{"formula": "Sb3AsO6", "sg": "P21", "xc": "Meep, on r2SCAN+rVV10 with the gap of HSE06", "wire-grid extinction ratio at 193 nm [dB]": 38.8, "wire-grid transmittance at 193 nm [%]": 25}
{"formula": "CdSb-type zinc monoantimonide", "xc": "HSE", "formation energy [eV per atom]": -0.10, "experimental value": "formation enthalpy -3.5 kcal/mol, or -0.0759 eV/atom (298 K)"}
{"formula": "zinc-blende ZnO", "xc": "HSE", "calculated least direct gap [eV]": 2.38, "density [g/cm³]": 5.66, "energy above competing phases [meV/atom]": 11, "experimental value": "band gap 3.27 eV (zinc blende); ZnO (zincite, P63mc): density 5.6 g/cm³ (synthetic)"}
{"formula": "Li5Ag4Sb3 (10-10) surface", "sg": "P31m", "xc": "r²SCAN", "surface energy [J/m²]": 0.54}